| formula | case | functional | remark | result |
|---|---|---|---|---|
| a 5-layer stack of MoSe2 in AbA CaC AbA BcB CaC stacking | sites lettered from the bottom, anions in capitals | HSE06 on r2SCAN+rVV10 geometries | not checked against measurements | electrostatic potential offset of layer 2 relative to layer 1 (averaged over each layer's atoms, layers labelled from the bottom) 53.2 mV; electrostatic potential offset of layer 3 relative to layer 2 (averaged over each layer's atoms, layers labelled from the bottom) -46.6 mV; electrostatic potential offset of layer 4 relative to layer 3 (averaged over each layer's atoms, layers labelled from the bottom) -48.3 mV; electrostatic potential offset of layer 5 relative to layer 4 (averaged over each layer's atoms, layers labelled from the bottom) -54.6 mV |
| AbbA-BccB-CaaC-BccB-stacked 4-layer GaS | atomic planes listed from the bottom, A/B/C for anions and a/b/c for cations | optB86b-vdW | not checked against measurements | electrostatic potential offset of layer 2 relative to layer 1 (averaged over each layer's atoms, layers labelled from the bottom) -8.3 mV; electrostatic potential offset of layer 3 relative to layer 2 (averaged over each layer's atoms, layers labelled from the bottom) -16.0 mV; electrostatic potential offset of layer 4 relative to layer 3 (averaged over each layer's atoms, layers labelled from the bottom) 8.3 mV |
| GaSe multilayer (N = 4) with stacking sequence (AbbA)(BccB)(AbbA)(BaaB) | atomic planes listed from the bottom, A/B/C for anions and a/b/c for cations | rev-vdW-DF2 | not checked against measurements | electrostatic potential offset of layer 2 relative to layer 1 (averaged over each layer's atoms, layers labelled from the bottom) -13.3 mV; electrostatic potential offset of layer 3 relative to layer 2 (averaged over each layer's atoms, layers labelled from the bottom) 25.8 mV; electrostatic potential offset of layer 4 relative to layer 3 (averaged over each layer's atoms, layers labelled from the bottom) -12.7 mV |
| 6-layer WSe2 stack with stacking sequence AbA CaC BcB CaC AbA BcB from bottom to top | atomic planes listed from the bottom, A/B/C for anions and a/b/c for cations | optB86b-vdW | not checked against measurements | electrostatic potential offset of layer 2 relative to layer 1 (averaged over each layer's atoms, layers labelled from the bottom) 58.9 mV; electrostatic potential offset of layer 3 relative to layer 2 (averaged over each layer's atoms, layers labelled from the bottom) 50.0 mV; electrostatic potential offset of layer 4 relative to layer 3 (averaged over each layer's atoms, layers labelled from the bottom) -49.8 mV; electrostatic potential offset of layer 5 relative to layer 4 (averaged over each layer's atoms, layers labelled from the bottom) -51.2 mV; electrostatic potential offset of layer 6 relative to layer 5 (averaged over each layer's atoms, layers labelled from the bottom) -58.8 mV |